Tricarbonyl(trimethylenemethane)ruthenium adsorbed on a full inhibitor layer of phenol (bound by phenol → C6H5O* + H*; 1.7 per nm²), less one molecule per cell, on amorphous Si3N4 with 4.3 NH2 and 4.3 NH per nm² (1.16 nm² cell, gas at 10 Pa) was studied in transition-state theory on HSE06-D3(BJ)//r2SCAN+rVV10 (remark: not checked against measurements; one patch of a glass that a learned potential made; the slab has a lower form; with estimated vibrations), where its base-10 logarithm of the equilibrium fractional coverage of the intact adsorbate at 250 °C, without reactions equals -6.4. H2O adsorbed on a full inhibitor layer of trimethoxy(propyl)silane (bound by Si(nPr)(OMe)3 → SiC5H13O2* + CH3O*; 1.3 per nm²) on bare C54-phase TiSi2(001) (in-plane cell area 1.57 nm²) was studied in transition-state theory on optB88-vdW//r2SCAN+rVV10 (remark: r2SCAN+rVV10 missed its lab check on layers' densities and losses; the slab has a lower form), where its Arrhenius activation energy for molecular desorption (250 °C) equals 0.76 eV, its log10 of the first-order rate constant for molecular desorption in s⁻¹ at 150 °C equals 6.7, its log10 of the first-order rate constant for molecular desorption in s⁻¹ at 250 °C equals 8.4, its log10 of the first-order rate constant for molecular desorption in s⁻¹ at 350 °C equals 9.6 and its log10 of the first-order rate constant for molecular desorption in s⁻¹ at 450 °C equals 10.4. Bis(ethylcyclopentadienyl)ruthenium adsorbed on a full inhibitor layer of aniline (bound by aniline + OH* → C6H6N* + H2O; 4.3 per nm²), less one molecule per cell, on a-InGaZnO4 (6.9 OH/nm²) (in-plane cell area 1.16 nm²) was studied in transition-state theory on optB88-vdW//r2SCAN+rVV10 (remark: not checked against measurements; crowded by its periodic images; one patch of a glass that a learned potential made; the slab has a lower form; with estimated vibrations), where its Arrhenius activation energy for molecular desorption (250 °C) equals 1.10 eV, its log10 of the first-order rate constant for molecular desorption in s⁻¹ at 150 °C equals 5.1, its log10 of the first-order rate constant for molecular desorption in s⁻¹ at 250 °C equals 7.6 and its log10 of the first-order rate constant for molecular desorption in s⁻¹ at 350 °C equals 9.3. Within r2SCAN+rVV10, the reaction MoCl5 → MoCl4* + Cl* at a full inhibitor layer of (3-aminopropyl)triethoxysilane (bound by APTES → SiC7H18NO2* + C2H5O*; 1.3 per nm²), less one molecule per cell, on bare W(110) (1.48 nm² cell) (remark: not checked against measurements; other bonds change too) is found to have a reaction energy with the products still adsorbed, referenced to the separated reactants of -7.56 eV. An inhibitor layer of 1-hexene (bound by BuCHCH2 → BuCHCH2*) on clean Mo(110) surface (1.54 nm² periodic slab, molecular surface concentration 0.7 nm⁻²) was studied in transition-state theory on r2SCAN+rVV10 (remark: this method missed its lab check on layers' densities and losses; another form of the layer is likelier), where its log10 of the first-order rate constant for molecular desorption in s⁻¹ at 150 °C equals -10.2, its log10 of the first-order rate constant for molecular desorption in s⁻¹ at 250 °C equals -4.6, its log10 of the first-order rate constant for molecular desorption in s⁻¹ at 350 °C equals -0.8 and its log10 of the first-order rate constant for molecular desorption in s⁻¹ at 450 °C equals 1.9. Within transition-state theory on rev-vdW-DF2//r2SCAN+rVV10, MoCl5 adsorbed on a full inhibitor layer of trimethoxy(phenyl)silane (bound by SiPh(OMe)3 + H* → SiC8H11O2* + CH4O; 1.8 per nm²) on a-Al2O3 (7.2 OH/nm²) (1.11 nm² slab cell, gas phase at 10 Pa) (remark: not checked against measurements; one patch of a glass that a learned potential made; the slab has a lower form; with estimated vibrations) is found to have a base-10 logarithm of the equilibrium fractional coverage of the intact adsorbate at 400 °C, without reactions of -8.3. The reaction O-H* + HfCpCl3 → O-HfCl3* + CpH (HfCpCl3 = trichloro(cyclopentadienyl)hafnium) at a full inhibitor layer of acetylacetone (enol) (bound by Hacac + OH* → C5H7O2* + H2O; 3.3 per nm²) on a-HfO2 (6.7 OH/nm²) (in-plane cell area 1.19 nm²) was studied in r2SCAN+rVV10 (remark: not checked against measurements; a surface atom is drawn up, over an unknown barrier; an unconfirmed saddle; one patch of a glass that a learned potential made), where its transition-state level, with the zero of energy at the separated reactants equals 1.69 eV and its change in transition-state energy on inhibition, inhibited minus uninhibited, most favourable site on each surface equals 2.92 eV. TiBr4 adsorbed on a full inhibitor layer of butanethiol (bound by BuSH → C4H9S* + ½ H2; 6.1 per nm²) on clean Cu(111) surface (in-plane cell area 1.48 nm²) was studied in transition-state theory on r2SCAN+rVV10 (remark: not checked against measurements; with estimated vibrations), where its log10 of the first-order rate constant for molecular desorption in s⁻¹ at 250 °C equals 12.7. The reaction RuO4 → RuO3* + O* at a full inhibitor layer of 1-hexyne (bound by BuCCH → C6H9* + ½ H2; 6.3 per nm²), less one molecule per cell, on clean Ru(0001) surface (1.57 nm² slab cell, gas phase at 10 Pa) was studied in transition-state theory on optB88-vdW//r2SCAN+rVV10 (remark: not checked against measurements; a structure isn't fully relaxed; from a constrained structure, not a true saddle; the adsorbed precursor is ionized, so this holds only at about one per cell; the inhibitors move aside, over an unknown barrier; the top may be a constrained point on the way into the layer; with estimated vibrations), where its log10 of the net rate per site in s⁻¹ at 150 °C, ignoring competing reactions equals 4.3, its log10 of the net rate per site in s⁻¹ at 250 °C, ignoring competing reactions equals 4.0 and its log10 of the net rate per site in s⁻¹ at 350 °C, ignoring competing reactions equals 3.0. Within transition-state theory on optB88-vdW//r2SCAN+rVV10, the reaction Ru(EtCp)2 → Ru(EtCp)* + EtCp* (Ru(EtCp)2 = bis(ethylcyclopentadienyl)ruthenium) at a full inhibitor layer of aniline (bound by aniline + OH* → C6H6N* + H2O; 4.9 per nm²), less one molecule per cell, on ZnO(0001) (wurtzite, hydroxylated, bridging OH 5.6/nm²) (1.44 nm² slab cell, gas phase at 10 Pa) (remark: not checked against measurements; a structure isn't fully relaxed; a surface atom is drawn up, over an unknown barrier; from a constrained structure, not a true saddle; the polar slab has an unscreened field; with estimated vibrations) is found to have a log10 of the rate constant from the adsorbed state in s⁻¹ at 250 °C of -69.5. The reaction Ru(C5H5)(CO)2* + H2 → RuH(CO)2* + CpH on amorphous WO3 with 4.1 OH per nm² (a model of tungsten's native oxide), carrying the product of O-H* + RuCpEt(CO)2 → O-Ru(C5H5)(CO)2* + C2H6 (1.46 nm² slab cell, gas phase at 10 Pa) was studied in transition-state theory on rev-vdW-DF2//r2SCAN+rVV10 (remark: not checked against measurements; a lower path may exist; one patch of a glass that a learned potential made; the precursor's own reaction is doubtful), where its log10 of the rate constant from the adsorbed state in s⁻¹ at 250 °C equals -4.1. Within transition-state theory on optB88-vdW//r2SCAN+rVV10, the reaction O-[C3H9Si]* + Ru(EtCp)2 → O-Ru(EtCp)* + [C3H9Si]EtCp (Ru(EtCp)2 = bis(ethylcyclopentadienyl)ruthenium) at a full inhibitor layer of (dimethylamino)trimethylsilane (bound by SiMe3(NMe2) + H* → SiC3H9* + C2H7N; 3.3 per nm²) on Si0.5Ge0.5(100), with OH on each dimer's Si and H on its Ge, on alternate sides of the row (1.22 nm² cell, gas at 10 Pa) (remark: not checked against measurements; from a constrained structure, not a true saddle; one random arrangement of the alloy; with estimated vibrations) is found to have a log10 of the rate constant from the adsorbed state in s⁻¹ at 250 °C of -49.3.